{"compound": "α-quartz SiO2(0001) slab at a geminal hydroxyl coverage of 9.7 OH/nm²", "system": "etch step (*O)2SiF2 + PF5(g) → (*O)SiF3 + *OPF4 (PF5 breaking the Si-O back bond), 1.44 nm² cell", "method": "HSE06-D3(BJ)//r2SCAN+rVV10 with a ωB97M-V cluster correction", "remark": "not checked against measurements", "adsorption energy of the pre-reaction complex (negative if exothermic) [eV]": -0.39, "reaction energy from separated reactants to product [eV]": 2.20}
{"compound": "Si0.5Ge0.5(100)-(2×1), with one Cl on each dimer atom", "system": "etch step (*Ge)(*Si)SiCl2 + HCl(g) → (*Si)SiCl3 + *GeH (HCl breaking the Si-Ge back bond; once the site has reacted with 1 HCl), 1.22 nm² cell", "method": "HSE06-D3(BJ)//r2SCAN+rVV10", "remark": "not checked against measurements; includes the strain of a crowded layer; one random arrangement of the alloy", "adsorption energy of the unreacted molecule (negative = exothermic) [eV]": -0.19, "energy of reaction at the most stable site found, referenced to the separated reactants [eV]": -0.25}
{"compound": "(2×1) Si(100) with one fluorine atom chemisorbed on each atom of the surface dimers", "system": "etch step (*Si)2(*SiF)Si• + HCl(g) → (*Si)2(*SiF)SiCl + H(g) (the dangling bond taking Cl from HCl), 1.18 nm² cell", "method": "HSE06-D3(BJ)//r2SCAN+rVV10 with a CCSD(T) cluster correction", "remark": "not checked against measurements", "adsorption energy of the pre-reaction complex (negative if exothermic) [eV]": -0.27, "energy of the separated products relative to the separated reactants [eV]": 0.43, "reaction energy from separated reactants to adsorbed products [eV]": 0.42, "desorption energy of the gas-phase product [eV]": 0.00}
{"compound": "a-InGaZnO4 slab with a surface OH concentration of 6.9 per nm²", "system": "reaction O-H* + SnMe4 → O-SnMe3* + CH4 (first ligand exchange), 1.16 nm² cell", "method": "r2SCAN+rVV10", "remark": "not checked against measurements; one patch of a glass that a learned potential made", "energy of adsorption of the unreacted species (exothermic taken as negative) [eV]": -0.73, "energy of the separated products relative to the separated reactants [eV]": -1.40, "reaction energy from isolated reactants to adsorbed products (before desorption) [eV]": -1.42, "gaseous product desorption energy [eV]": 0.02}
{"compound": "fluorinated (0001)-oriented alpha-phase Al2O3, fluorine areal density 15.3×10¹⁴ cm⁻²", "system": "ligand transfer F* + BBr3 → Br* + BFBr2, which hands Br to a top Al atom (originally bonded to 3 O and 3 F), 1.37 nm² cell", "method": "ωB97M-V//r2SCAN+rVV10", "remark": "not checked against measurements", "adsorption energy of the unreacted molecule (negative = exothermic) [eV]": -0.37, "reaction energy ΔE = E(separated products) − E(separated reactants), lowest-energy surface structure found [eV]": 0.62}
{"compound": "beta-Si3N4 (0001) surface, 6.0 NH2/nm² + 6.0 NH/nm²", "system": "reaction N-Si(SiCl3)Cl2* + NH3 → N-Si(SiCl3)Cl(NH2)* + HCl (co-reactant's ligand exchange; following N-H* + Si2Cl6 → N-Si(SiCl3)Cl2* + HCl; the grafted Si is bonded to one NH of the surface; SiCl3 = trichlorosilyl), 1.50 nm² cell", "method": "HSE06-D3(BJ)//r2SCAN+rVV10", "remark": "not checked against measurements", "precursor-state adsorption energy before reaction (negative = bound) [eV]": -0.54, "overall reaction energy, from separated reactants to separated products [eV]": 0.43, "reaction energy at the most stable site found, from separated reactants to separated products [eV]": 0.28, "reaction energy from separated reactants to adsorbed products, before desorption [eV]": 0.03, "product desorption energy [eV]": 0.39}
{"compound": "amorphous AlF3", "system": "ligand transfer F* + SiHCl(CH3)2 → Cl* + SiHF(CH3)2, which hands Cl to a top Al atom (originally bonded to 5 F), 1.39 nm² cell", "method": "RPBE//r2SCAN+rVV10", "remark": "not checked against measurements; one site of one small amorphous model", "adsorption energy of the unreacted molecule (negative = exothermic) [eV]": -0.21, "net reaction energy including product desorption, relative to the separated reactants [eV]": -0.01, "reaction energy from the separated reactants to the adsorbed products, before desorption [eV]": 0.29, "E_des of the gaseous product [eV]": -0.30}
{"compound": "AlN(10-10) with NH2 on every surface Al and H on every surface N, one per atom", "system": "reaction N-AlMeCl* + NH3 → N-AlCl(NH2)* + CH4 (co-reactant's ligand exchange; following N-H* + AlMe2Cl → N-AlMeCl* + CH4; the grafted Al is bonded to one N and one NH2 of the surface), 0.93 nm² cell", "method": "ωB97M-V//r2SCAN+rVV10", "remark": "not checked against measurements", "precursor-state adsorption energy before reaction (negative = bound) [eV]": -0.43, "overall reaction energy, from separated reactants to separated products [eV]": -1.04, "reaction energy at the most stable site found, from separated reactants to separated products [eV]": -1.09, "reaction energy from separated reactants to adsorbed products, before desorption [eV]": -1.28, "product desorption energy [eV]": 0.24}
{"compound": "(2×1) Ge(100) with one hydrogen atom chemisorbed on each atom of the surface dimers", "system": "etch step (*Ge)2(*GeH)GeH + HF(g) → (*Ge)(*GeH)GeHF + *GeH (HF breaking the Ge-Ge back bond), 1.28 nm² cell", "method": "RPBE//r2SCAN+rVV10", "remark": "not checked against measurements", "adsorption energy of the pre-reaction complex (negative if exothermic) [eV]": 0.02, "reaction energy from separated reactants to product [eV]": 0.66}
{"compound": "adsorbate-free amorphous HfO2", "system": "ligand transfer O* + TiF4 → O-TiF3* + F*, which hands F to a top Hf atom (originally bonded to 5 O), 1.19 nm² cell", "method": "ωB97M-V//r2SCAN+rVV10", "remark": "not checked against measurements; a ligand has nearly transferred in the adsorbed state; one patch of a glass that a learned potential made", "adsorption energy of the unreacted molecule (negative = exothermic) [eV]": -3.33}
{"compound": "bare wz-ZnO(10-10) surface", "system": "reaction Hf(NEtMe)4 → Hf(NEtMe)3* + NEtMe* (dissociative adsorption), 1.34 nm² cell", "method": "rev-vdW-DF2//r2SCAN+rVV10", "remark": "not checked against measurements", "precursor-state adsorption energy before reaction (negative = bound) [eV]": -3.29, "reaction energy for the lowest-energy site found, from separated reactants to product [eV]": -3.81}